Computed values

rev-vdW-DF2 gives the band of the O-H stretch of hydrogen-bonded OH bonded to Ga and In (one mode per cell) at the reacting site before the step O-SiH2(NHtBu)* + H2O → O-SiH2(OH)* + tBuNH2 (earlier: SiH2(NHtBu)2 binds at O-H and loses NHtBu as tBuNH2) on a-InGaZnO4 surface at a coverage of 6.9 OH/nm² (cell covering 1.2 square nanometres) (remark: not checked against measurements; one small patch, and a learned potential made the glass) a per-cell infrared absorption intensity for light polarized normal to the surface of 170 km/mol.
r2SCAN+rVV10//rev-vdW-DF2 predicts that the bond-breaking step HCHO* → CH2* + oxygen adatom on iridium (111) with a preadsorbed CH2CHCH2 density of 2.9 nm⁻² (1.03 nm² of surface per periodic cell) (remark: the same calculation in rev-vdW-DF2 missed its lab check on clean surfaces' barriers; any barrier to entering the layer is left out) has a transition-state energy referenced to the vapor-phase reactant of -0.22 eV.
ωB97M-V/C-PCM//B3LYP-D4 predicts that aqueous Ge-O scission with HF2⁻ as the etching species (Ge(SiH3)3-OH cluster for SiGe) (microsolvated by 3 extra waters, 1 mol/L etchant, associative route) (remark: this method missed its lab check; no saddle was found, so a constrained structure stands in for it) has a ΔG‡(TS2) with respect to the separated reactants for Ge–O bond scission at 25 °C of 34.7 kJ/mol.
RPBE ΔSCF on r2SCAN+rVV10 geometries gives an O atom (in CO; bonded to C) of reacted W(CO)6 (split into C5O5W (on Cu) and CO (on Cu)) on pristine Cu(100) (coverage 0.99 × 10¹⁴ cm⁻²) (remark: its lab check passed, but had no case like this; other products may be lower) an O 1s core-level binding energy (CLBE, Fermi-level reference, aligned to one measured peak) of 530.77 eV.
ωB97M-V//r2SCAN+rVV10 predicts that the ligand transfer F* + SnCl2 → Cl* + SnFCl, which hands Cl to a top Hf atom (originally bonded to 5 F and 3 O) on fluorinated m-HfO2(-111) with 18.3 F/nm² (simulation cell with a 1.31 nm² cross-section parallel to the surface) (remark: not checked against measurements; the starting site has a lower form; the surface is metastable, as it has a lower form) has a pre-reaction adsorption energy, negative for a bound state of -1.21 eV and an E_rxn for the most stable form of the surface found, isolated reactants to isolated products of 0.63 eV.
rev-vdW-DF2 predicts that CH3CH(CH3)NCH(ads) on NiAl(100) with Al termination (remark: this method missed its lab check) has a formation energy w.r.t. CH4(g) + NH3(g) + H2(g) of 1.61 eV.
optB88-vdW//rev-vdW-DF2 gives Ru(acac)2(CO)2 adsorbed on Ru(10-15) precovered with 8.9 H per nm² (1.69 nm² cell, acac: acetylacetonate) (remark: the same calculation in rev-vdW-DF2 missed its lab check on clean surfaces; an adsorbed state may be short-lived; it binds differently on the clean surface) a ΔE_ads relative to the clean surface (positive = weaker adsorption) of 1.07 eV.
PBEsol on HSE06 geometries gives substitutional Ag (Ag_C) in diamond (carbon) (charge 0, spin 3/2, about Td symmetry, nucleus: Ag with 12 C at 1.90 to 2.58 Å, part of the defect and with the most spin) (remark: transition-metal guests' couplings missed their lab check; the orbital term is left out, and may be large) a ¹⁰⁷Ag dipolar hyperfine coupling T (A∥ = a_iso + 2T) of 0.00 MHz.
HSE06 gives a Ce dopant on an In site (Ce_In) in ordered In0.125Al0.875N in Cm (alloy with ordered site occupancies) (remark: not checked against measurements) a free-to-bound emission linewidth at 300 K (hole capture in charge state 0) of 0.61 eV.
DD-PBE0 gives H_i defect in amorphous In-Sn-Zn oxide, cation ratio In:Sn:Zn = 3:1:2 (remark: a learned potential made the glass; not checked against measurements; leaves out levels buried in the valence band; some of its traps are shallow in r2SCAN, and may ionise in a larger cell) a std. dev. over sites of the occupied Kohn-Sham defect eigenvalue, charge -1, hydroxyl adjacent to two trapped electrons of 0.32 eV.
r2SCAN+rVV10 predicts that the band of the symmetric C-H stretch of CH3 bonded to N (one mode per cell) at the reacting site after the step O-H* + (O)2Hf(NEtMe)2* → (O)3Hf(NEtMe)* + HNEtMe (earlier: Hf(NEtMe)4 binds at O-H and loses NEtMe as HNEtMe, then the grafted group loses NEtMe as HNEtMe to another O-H) on a-SiO2 surface at a coverage of 4.1 OH/nm² (cell covering 1.5 square nanometres) (remark: not checked against measurements; one small patch, and a learned potential made the glass; the product may have lower forms) has a per-cell infrared absorption intensity for light polarized normal to the surface of 50 km/mol.
LAK on r2SCAN geometries gives an O atom (bonded to 2 Ga and 1 Zn; 3.93 Å from the defect) at an O vacancy holding one H (charge +1; as H on metal; the missing O was bonded to 1 In, 1 Ga and 2 Zn; nearest metals Zn at 1.9 Å, Zn at 2.0 Å, Ga at 2.4 Å, In at 2.4 Å and Zn at 2.9 Å) in amorphous In-Ga-Zn-O (In:Ga:Zn = 1:3:6) (remark: such values missed their lab check; a learned potential made the glass) a ¹⁷O quadrupolar coupling constant C_Q of 4.45 MHz.
ωB97M-V with measured sublimation enthalpies and rev-vdW-DF2's formation energy of the solid gives the deposition of Al3Ta(s) from TaI5(g) and 3 Al(CH3)3(g), releasing 2 C2H6(g) and 5 CH3I(g) (remark: this method missed its lab check) a ΔH_rxn(298 K) of 0.95 eV.
ωB97X-D3(BJ) predicts that the reactant complex of the gas-phase reaction MoCp2 + B(OH)(OSiH3)2 → MoH(OB(OSiH3)2)Cp2 (triplet; second reactant: a molecular model of boron's hydroxyl; surface modeled: silica) has an entropy difference ΔS vs. free reactants (298 K, 1 bar) of -158.7 J/(mol K), a Hirshfeld partial charge summed over the first reactant's atoms of 0.08 e and an integrated spin density on the atoms of reactant 1 of 1.97.
optB88-vdW//rev-vdW-DF2 predicts that the reaction SiH2Cl2* → SiH2Cl* + Cl* on Si-terminated IrSi(011) (axes b < a < c) precovered with 8.9 Cl per nm² (1.57 nm² of surface per periodic cell) (remark: not checked against measurements; the layer rearranges into a higher form than its reference, and a lower one may exist) has a reaction energy at infinite separation of the adsorbed species of 0.13 eV.
harmonic transition-state theory on RPBE//rev-vdW-DF2 gives the bond-breaking step CH3CH2I* → C2H5* + iodine adatom on molybdenum (110) with a preadsorbed C6H6 density of 1.7 nm⁻² (1.75 nm² of surface per periodic cell) (remark: any barrier to entering the layer is left out; further bonds break past the saddle) a log₁₀ of the reaction probability per gas-surface collision at 300 °C, without blocking by the layer of -2.6.
PBE0-D3(BJ) on r2SCAN+rVV10 geometries gives the reaction Hf-O + HBr → Hf-Br + H-O of one molecule with one Hf-O bond in amorphous Hf2Si2O5N2 (at one 2.02 Å bond picked for a low transition state, with the attacked Hf bonded to 3 O and 2 N, and the leaving O to 1 Si and 1 Hf at an angle of 104° to the bond) (remark: not checked against measurements; a learned potential made the glass; the search is unsure in glasses with a metal) an energy of the unreacted molecule adjacent to the bond vs. the isolated molecule and guest-free glass of 0.34 eV.
r²SCAN predicts that a Cd dopant on a Ce site (Cd_Ce) in fluorite ceric oxide (remark: this charge state isn't settled) has a Q_Bader(Cd), q = +3 of 1.45 e, a Q_Bader(Cd), q = +1 of 1.38 e, a Q_Bader(Cd), q = 0 of 1.40 e and a Q_Bader(Cd), q = -2 of 1.38 e.
harmonic transition-state theory on optB88-vdW//rev-vdW-DF2 gives the reaction Ti(CH3)2Cp2* → Ti(CH2)(CH3)Cp2* + H* on Si-terminated C54-TiSi2(111) precovered with 8.8 Si per nm² (1.82 nm² of surface per periodic cell) (remark: the same calculation in rev-vdW-DF2 missed its lab check on clean surfaces' barriers; a pose with a barely broken bond is lower; an adsorbed state may be short-lived; the search may have missed a lower arrangement of the layer; only an estimate, as no saddle converged; may be too fast, as any rise to the separated fragments isn't counted) a 200 °C forward rate constant, log10(k/s⁻¹) of 5.7, a 300 °C forward rate constant, log10(k/s⁻¹) of 6.7 and a 400 °C forward rate constant, log10(k/s⁻¹) of 7.4.
r2SCAN+rVV10 predicts that the reaction O-H* + O-Ga(OH)2* → (O)2Ga(OH)* + H2O (condensation; following O-H* + GaMe3 → O-GaMe2* + CH4 and then O-GaMe2* + H2O → O-GaMe(OH)* + CH4 and then O-GaMe(OH)* + H2O → O-Ga(OH)2* + CH4; the grafted Ga is bonded to one O and one OH of the surface) on hydroxylated α-Al2O3(0001), with 15.3 bridging OH per nm² (1.37 nm² cell) has a pre-reaction HOMO level of the slab relative to E_vac of -5.74 eV, a slab LUMO energy relative to vacuum before the reaction step of -0.87 eV and an outward dipole moment of the cell at the transition state relative to the unreacted surface of -0.36 e Å.
HSE06 ΔSCF on r2SCAN+rVV10 geometries predicts that an O atom (bonded to C, and to Zr of the surface) of intact adsorbed MeCHO on hydroxylated m-ZrO2(-111) at a bridging OH coverage of 4.5 nm⁻² (coverage 0.75 × 10¹⁴ cm⁻²) (remark: not checked against measurements; a bond of the surface opens) has a core-level O 1s binding-energy shift (relative to O bonded to C in gaseous MeCHO) of -3.04 eV.
rev-vdW-DF2 predicts that the band of the rock of CH3 bonded to N (mixed with the antisymmetric deformation of CH3 bonded to N; the highest in wavenumber of 3 such; one mode per cell) at the reacting site after the step SiMe3(NMe2) → SiMe3* + NMe2* on bare β-Si3N4(0001) (1.5 nm² cell) (remark: such values missed their lab check in r2SCAN+rVV10; the product may have lower forms) has a harmonic normal-mode frequency of 1273 cm-1.
RPBE//r2SCAN+rVV10 predicts that Rh(111) + 16.1 Cl/nm² (adsorbed on the bare surface) (simulation cell with a 0.75 nm² cross-section parallel to the surface) (remark: a rebuilt layer, which a real surface needn't reach; r2SCAN+rVV10 missed its lab check on level shifts; r2SCAN+rVV10's magnetism here may be an artefact) has a surface work function of 6.83 eV and a work function change relative to the unmodified surface of 1.84 eV.
DD-PBE0 on HSE06 geometries gives Pd on Mg's site in MgO in Fm-3m (charge +1, spin 1/2, about D4h symmetry, nucleus: Mg with 6 O at 2.07 to 2.15 Å, 3.01 Å from the atom with the most spin, mean of 8 alike) (remark: the isotropic part lacks core polarization) an isotropic HFCC of magnesium-25 of 0.59 MHz and an anisotropic ²⁵Mg hyperfine coupling constant b (A∥ = a + 2b) of -0.12 MHz.